1. Y6Ru5Ag (space group Immm): r2SCAN reflectance (λ = 450 nm) 40 %, reflectance (λ = 550 nm) 45 %, reflectance (λ = 633 nm) 54 %, reflectance (λ = 650 nm) 55 %
2. SrRhGe2 (space group Cmcm): r2SCAN computed bandgap energy 0.00 eV